Computed values

crystal & space group & system & functional & remark & result \\
\hline
orthorhombic OsBeSi & Pnma, no. 62 & - & r2SCAN & - & theoretical density 11.08 g/cm³; decomposition energy (negative if stable) 49 meV atom⁻¹; E_coh per atom 5.97 eV per atom \\
monoclinic SiB12C2 & Cm, no. 8 & - & HSE06 & - & calculated lowest direct bandgap 1.83 eV \\
HfC2O5 & P-1 & no spin & r2SCAN+rVV10 & - & theoretical density 4.79 g/cm³; E_coh per atom 6.67 eV per atom; electronic DOS g(EF) 0.008 per eV per atom \\
rhombohedral Mg5V3O8 & R-3m, no. 166 & - & r2SCAN+U & - & formation energy per atom -2.70 eV per atom \\
rhombohedral ScCo2Pt & R-3m, no. 166 & - & r2SCAN & the magnetic order is undecided & magnetic moment 0.00 μB/atom \\
CrNiC & P21/m & - & r2SCAN & - & maximum on-site magnetic moment 1.09 μB; magnetization 0.00 T; absolute spin polarisation at the Fermi level 0.00 %; energy advantage of parallel spin alignment over the best alternative arrangement -48 meV per magnetic atom \\
Ga7Ge2 & C2/m & - & r2SCAN & - & magnetic moment 0.00 μB/atom \\
monoclinic BiV3O6 & P2_1/c, no. 14 & - & r2SCAN+U+rVV10 & - & magnetic moment 0.00 μB/atom \\
monoclinic Fe5N & P2/m, no. 10 & - & r2SCAN & - & formation energy per atom -0.06 eV per atom \\
tetragonal ZrTi5V2Mn4C2 & I-4m2, no. 119 & - & r2SCAN & - & magnetic moment 0.32 μB/atom \\
triclinic ZnSnWSe5 & P1, no. 1 & - & r2SCAN+rVV10 & - & formation energy per atom -0.57 eV per atom \\
orthorhombic Ir3O4F2 & Cmmm, no. 65 & - & the learned potential PET-MAD, at its own relaxed structure and not DFT's & - & volume after relaxation with a machine learning potential 12.85 A^3/atom; MLFF-predicted E_form after MLFF relaxation -0.987 eV per atom; machine-learned force field energy above the hull of competing phases at MLFF-optimised geometries 108 meV atom⁻¹ \\
tetragonal Be2SiO4 & I-42d, no. 122 & - & AFQMC on cohesion (with the RPA's size correction) & - & AFQMC cohesive energy 6.27 eV per atom; fraction of the cohesive energy due to electron correlation 27 % \\
monoclinic Zn3AlSb3 & C2, no. 5 & spin-paired calculation & r2SCAN+rVV10 & - & theoretical density 5.49 g/cm³; E_coh per atom 2.52 eV per atom \\
orthorhombic ScSbO4 & Cmmm, no. 65 & - & r2SCAN & - & average volume per atom 11.9 A^3/atom \\
hexagonal Zr2VMn3 & P6_3/mmc, no. 194 & - & r2SCAN & - & average volume per atom 16.6 A^3/atom \\
Li8Ba4Fe4Al4As11P & Cmm2 & double counting: fixed, bands: r2scan, kelvin: 600 & r2SCAN+DMFT at 600 K with a fixed double counting & - & magnetic-ion character at the poorer band edge in DMFT, set to 0 if gapless or if a wide band determines the gap 0.00 % \\
hexagonal TiMnGe & P-62m, no. 189 & - & r2SCAN & - & average volume per atom 15.2 A^3/atom \\
hexagonal Cu5FeSc4Ga2O13 & P-6m2, no. 187 & - & r2SCAN+U & - & shear modulus G 49 GPa; Young's modulus E 134 GPa \\
Ni2ScNbO6 & R3 & - & r2SCAN+U & - & average volume per atom 10.9 A^3/atom \\
trigonal Nb4V3Mn11 & P-3m1, no. 164 & - & PBEsol & - & shear modulus G 75 GPa; Young's modulus E 204 GPa \\
monoclinic Sr2DyOsO6 & C2/m, no. 12 & - & r2SCAN & 4f moments left out & magnetic moment 0.00 μB/atom \\
4H-BaMnO3 & P63/mmc & - & r2SCAN & - & μ_0M (r2SCAN) 0.00 T \\
K6Be4O(CO3)6 & R-3 & - & diffusion Monte Carlo on cohesion (with LDA's fixed nodes) & - & E_coh (DMC) 5.41 eV per atom \\
tetragonal MnGaAl2As4 & I-42m, no. 121 & (114) face & r2SCAN & - & surface formation energy 0.75 J/m^2 \\
orthorhombic HfMnB4 & Cmmm, no. 65 & - & r2SCAN & - & magnetic moment 0.00 μB/atom \\
Cu5AlO4 & Pnna & - & r2SCAN & - & theoretical density 5.86 g/cm³; decomposition energy (negative if stable) 142 meV atom⁻¹; E_coh per atom 4.52 eV per atom; electronic DOS g(EF) 0.11 per eV per atom \\
monoclinic Bi2S5 & C2, no. 5 & - & r2SCAN+rVV10 & - & formation energy per atom -0.29 eV per atom \\
orthorhombic RhZn3As3 & Cmc2_1, no. 36 & spin-paired calculation & r2SCAN+rVV10 & - & average volume per atom 18.5 A^3/atom \\
cubic LiZnP & F-43m, no. 216 & - & r2SCAN & - & magnetic moment 0.00 μB/atom \\
monoclinic Ni2Sb2Te5 & C2/m, no. 12 & - & r2SCAN+rVV10 & - & average volume per atom 25.8 A^3/atom \\
triclinic ZnCO3·5H2O & P1, no. 1 & - & AFQMC on the volume (with the RPA's size correction and r2SCAN+rVV10's curve) & - & AFQMC equilibrium volume 8.46 A^3/atom \\